{"formula": "MgSnZn2O4", "sg": "Cm", "case": "(010) surface, 6.7 Å film", "xc": "DFT-r2SCAN", "surface energy per unit area [J/m^2]": 0.51}
{"formula": "(0001)-oriented GaFe₆ surface", "sg": "R3̄m", "case": "film 5.7 angstroms in thickness", "xc": "DFT-PBEsol", "surface energy per unit area [J/m^2]": 3.14}
{"formula": "(112̄0)-oriented Sc₂PAs surface", "sg": "P6₃/mmc", "case": "film 7.5 angstroms in thickness", "xc": "MACE-MPA-0 (machine-learned potential)", "surface energy per unit area [J/m^2]": 1.24}
{"formula": "Ag2HgGeS3Se", "sg": "Cm", "case": "(010) surface, 11.9 Å film", "xc": "DFT-r2SCAN", "surface energy per unit area [J/m^2]": 0.34}
{"formula": "(010)-oriented MnNaRb₂O₄ surface", "sg": "P2₁/m", "case": "film 5.9 angstroms in thickness", "xc": "DFT-HSE06", "surface energy per unit area [J/m^2]": 0.30}
{"formula": "BiAs3", "sg": "R-3m", "case": "(0001) surface, 11.0 Å film", "xc": "DFT-r2SCAN", "surface energy per unit area [J/m^2]": 0.13}
{"formula": "(110)-oriented Y₅AsSb₄ surface", "sg": "I4/mmm", "case": "film 12.1 angstroms in thickness", "xc": "DFT (LDA)", "remark": "doubtful: it includes the strain energy of another functional's geometry", "surface energy per unit area [J/m^2]": 0.75}
{"formula": "(101)-oriented Pb₂AlHf₅ surface", "sg": "I4/mcm", "case": "film 12.3 angstroms in thickness", "xc": "HSE03", "remark": "doubtful: it includes the strain energy of another functional's geometry", "surface energy per unit area [J/m^2]": 1.61}
{"formula": "(110)-oriented Pd₃CoFe₂ surface", "sg": "P4/mmm", "case": "film 11.2 angstroms in thickness", "xc": "DFT-HSE06", "remark": "doubtful: it includes the strain energy of another functional's geometry", "surface energy per unit area [J/m^2]": 1.48}
{"formula": "(110)-oriented Al₅NiRh₂Ru₂ surface", "sg": "P4mm", "case": "film 4.2 angstroms in thickness", "xc": "PET-OMat-S (machine-learned potential)", "surface energy per unit area [J/m^2]": 2.01}
{"formula": "(110)-oriented Heusler SnPd₂Hf surface", "sg": "Fm3̄m", "case": "film 9.2 angstroms in thickness", "xc": "DFT-PBEsol", "surface energy per unit area [J/m^2]": 1.46}
{"formula": "Sc4NS", "sg": "C2/m", "case": "(010) surface, 10.0 Å film", "xc": "PET-OMat-S (machine-learned potential)", "surface energy per unit area [J/m^2]": 1.19}
{"formula": "(112̄0)-oriented MoWTa₂P₄ surface", "sg": "P6̄m2", "case": "film 8.1 angstroms in thickness", "xc": "DFT-r2SCAN", "surface energy per unit area [J/m^2]": 2.58}
{"formula": "Sc2CuSe", "sg": "Cmcm", "case": "(110) surface, 10.8 Å film", "xc": "DFT-HSE06", "remark": "doubtful: it includes the strain energy of another functional's geometry", "surface energy per unit area [J/m^2]": 1.31}
{"formula": "(112̄0)-oriented Ga₂Au₂HfLa surface", "sg": "P6̄m2", "case": "film 6.7 angstroms in thickness", "xc": "DFT-PBEsol", "surface energy per unit area [J/m^2]": 1.51}
{"formula": "(001)-oriented CuAg₄ surface", "sg": "Cmcm", "case": "film 8.0 angstroms in thickness", "xc": "SOGGA", "remark": "doubtful: it includes the strain energy of another functional's geometry", "surface energy per unit area [J/m^2]": 1.25}
{"formula": "α-YSF", "sg": "P4/nmm", "case": "(100) surface, 9.3 Å film", "xc": "SG4", "remark": "doubtful: it includes the strain energy of another functional's geometry", "surface energy per unit area [J/m^2]": 0.80}
{"formula": "(100)-oriented Fe₂YBSi surface", "sg": "I4mm", "case": "film 7.4 angstroms in thickness", "xc": "DFT (LDA)", "remark": "doubtful: it includes the strain energy of another functional's geometry", "surface energy per unit area [J/m^2]": 2.49}
{"formula": "(110)-oriented CuTiHf surface", "sg": "I4mm", "case": "film 6.4 angstroms in thickness", "xc": "DFT-HSE06", "remark": "doubtful: it includes the strain energy of another functional's geometry", "surface energy per unit area [J/m^2]": 2.13}
{"formula": "(010)-oriented PdCrAs surface", "sg": "Pnma", "case": "film 5.7 angstroms in thickness", "xc": "mBEEF", "remark": "doubtful: it includes the strain energy of another functional's geometry", "surface energy per unit area [J/m^2]": 1.14}
{"formula": "MgLa2Co2", "sg": "Immm", "case": "(010) surface, 11.4 Å film", "xc": "rMS-RPBEl", "remark": "doubtful: it includes the strain energy of another functional's geometry", "surface energy per unit area [J/m^2]": 0.86}
{"formula": "(101̄0)-oriented Zn₃Ni₂IrLa₃ surface", "sg": "P6̄2m", "case": "film 18.5 angstroms in thickness", "xc": "DFT-HSE06", "remark": "doubtful: it includes the strain energy of another functional's geometry", "surface energy per unit area [J/m^2]": 1.06}
{"formula": "(001)-oriented Al₆Au₂Pd surface", "sg": "Immm", "case": "film 6.3 angstroms in thickness", "xc": "r2SCAN+rVV10", "remark": "doubtful: it includes the strain energy of another functional's geometry", "surface energy per unit area [J/m^2]": 1.45}
{"formula": "(110)-oriented Zn₂Au₃Ti surface", "sg": "P4/mmm", "case": "film 4.3 angstroms in thickness", "xc": "WC", "remark": "doubtful: it includes the strain energy of another functional's geometry", "surface energy per unit area [J/m^2]": 1.53}